| Formula | Symmetry | Case | Theory | Remark | Result | measured |
|---|---|---|---|---|---|---|
| tetragonal rutile SnO2 | - | H_i^× defect, 24-atom cell | DFT-PBE | - | largest shift of a host atom 0.333 Å | - |
| MgCdSe2 | Pmn21 | (010) surface, 8.5 Å film | PBEsol+D3(BJ) | - | calculated smallest direct gap 2.117 eV | - |
| GePtS2Se2 | P2/m | freestanding sheet, 2 layers | rVV10 | - | cleavage energy 0.45 J/m2 | - |
| Ga2AlIn3S3Se3 | - | freestanding sheet | DFT (r2SCAN) | doubtful | ionization energy 6.02 eV | - |
| AlCuNi(110) surface | F-43m | 3.9 Å film | PET-OMat-S (machine-learned potential) | - | surface energy 1.28 J/m2 | - |
| cotunnite-type CaH2(010) surface | - | 7.1 Å film | hybrid DFT (HSE06) | doubtful: the step to a band edge, which was taken from another method's bands, may not hold here | calculated smallest direct gap 3.986 eV | - |
| Ga2InN3 | P3m1 | Mg_In defect (site 1 of 2), 1 in 6 | DFT (LDA) | - | lattice constant a 3.238 Å; lattice constant c 16.09 Å; mean distance from the doped site to its 4 nearest neighbours 2.006 Å; change in volume per atom -1.311 % | - |
| zinc-blende GaP | F-43m | - | LDA (VWN) | - | calculated band gap 1.43 eV | band gap = 2.2 eV |
| Ni2Co3Ru(11-20) surface | P3m1 | 5.1 Å film | DFT-PBEsol | - | surface energy 2.92 J/m2 | - |
| Ge3As4 | P-43m | - | PBE+D3(BJ) | - | volume 22.9 Å³/atom | - |
| Ta2HfGe6 | C222 | - | DFT-PBEsol | - | formation energy -0.41 eV/atom | - |
| FeCo | Amm2 | - | DFT-PBE | - | density of states within about 0.2 eV of the Fermi level 0.877 states/eV per atom; spin polarisation near the Fermi level -62.55 %; largest spin moment on one atom 2.691 μB | FeCo (CuZn type, Pm-3m): ordered moment = 3 μB (for Fe, ordered state) |
| Sc2Sr2BaS6 | I4mm | - | DFT-PBEsol | - | hole mass (harmonic mean over directions) 0.579 m_e | - |
| InGa2Al3N6 | Cm | neutral Al vacancy (site 2 of 3), 36-atom cell, from the pure elements | DFT-PBEsol | - | formation energy 9.30 eV | - |
| PdSr2O3 | - | thin film exposing the (001) face, about 13 Å thick, with Pb for the outermost Sr | DFT-PBEsol | - | mean distance to the nearest neighbour 2.169 Å; height between the outermost atoms 10.33 Å; distance from a replaced site to the nearest atom of the rest of the film 2.544 Å | - |
| Si9Ge3N16 | P1 | Ge_Si^× defect (site 4 of 9), 28-atom cell, from the pure elements | MACE-MPA-0 (machine-learned potential) | - | formation energy 2.55 eV | - |